Simulation summary

## Sc5Co4Si10 (P4/mbm)
DFT-r2SCAN results
imaginary part of the interband dielectric function at 0.5 eV: 52
imaginary part of the interband dielectric function at 0.75 eV: 29
imaginary part of the interband dielectric function at 1 eV: 25
imaginary part of the interband dielectric function at 1.25 eV: 24
imaginary part of the interband dielectric function at 1.5 eV: 24
imaginary part of the interband dielectric function at 2 eV: 19

## Ti2ZnIn (I4/mmm)
DFT-r2SCAN results
imaginary part of the interband dielectric function at 3 eV: 15
imaginary part of the interband dielectric function at 5 eV: 12